Simulation summary

ordered Ga1.5Al0.5O3 (Cm), Al_{Ga}^0 (site 1 of 3), 30 atoms per supercell | GGA-PBE | mean radial shift ⟨Δr⟩ of the defect's first neighbours (negative if inward): -0.064 Å | largest atomic shift in the host crystal: 0.087 Å
Al2CaCGe (P3m1), V_{Ca}^0, 30 atoms per supercell | GGA-PBE | mean radial shift ⟨Δr⟩ of the defect's first neighbours (negative if inward): -0.102 Å | largest atomic shift in the host crystal: 0.224 Å
In5P3As2 (Cm), neutral P vacancy (site 2 of 3), 30-atom cell | r²SCAN | mean radial shift ⟨Δr⟩ of the defect's first neighbours (negative if inward): -0.237 Å | largest atomic shift in the host crystal: 0.319 Å
RuPdSi4 (R-3m), neutral Ru vacancy, 24-atom cell | r²SCAN | mean radial shift ⟨Δr⟩ of the defect's first neighbours (negative if inward): -0.183 Å | largest atomic shift in the host crystal: 1.406 Å
BaPtSi (P213), neutral Si-on-Pt antisite, 24-atom cell | GGA-PBE | mean radial shift ⟨Δr⟩ of the defect's first neighbours (negative if inward): 0.034 Å | largest atomic shift in the host crystal: 0.054 Å
GeIn2Te4, In_{Ge}^0 in a sheet, 28 atoms per supercell | r²SCAN (remark: doubtful: the cell's symmetry or starting geometry may have kept it from a lower structure) | mean radial shift ⟨Δr⟩ of the defect's first neighbours (negative if inward): 0.048 Å | largest atomic shift in the host crystal: 0.102 Å
B20 NiSi (P213), Ni_{Si}^0, 32 atoms per supercell | GGA-PBE | mean radial shift ⟨Δr⟩ of the defect's first neighbours (negative if inward): 0.150 Å | largest atomic shift in the host crystal: 0.195 Å
RhMo (R-3m), Rh_{Mo}^0, -1% equibiaxial strain in (0001) ∥ cubic {111}, supercell size: 32 atoms | GGA-PBEsol | mean radial shift ⟨Δr⟩ of the defect's first neighbours (negative if inward): -0.010 Å | largest atomic shift in the host crystal: 0.026 Å
InGa3S4 (P3m1), neutral Ga vacancy (site 1 of 3), 32-atom cell | PBE+D3(BJ) | mean radial shift ⟨Δr⟩ of the defect's first neighbours (negative if inward): 0.016 Å | largest atomic shift in the host crystal: 0.810 Å
NiFeMn (P3m1), V_{Fe}^0, 27 atoms per supercell | GGA-PBEsol | mean radial shift ⟨Δr⟩ of the defect's first neighbours (negative if inward): -0.007 Å | largest atomic shift in the host crystal: 0.046 Å
Bi2O2Se (I4/mmm), V_{O}^0, 25 atoms per supercell | GGA-PBE | mean radial shift ⟨Δr⟩ of the defect's first neighbours (negative if inward): -0.037 Å | largest atomic shift in the host crystal: 0.042 Å
Al5GaP6 (C222), V_{P}^0 (next to 3 Al and 1 Ga), 24 atoms per supercell | GGA-PBE | mean radial shift ⟨Δr⟩ of the defect's first neighbours (negative if inward): -0.172 Å | largest atomic shift in the host crystal: 0.296 Å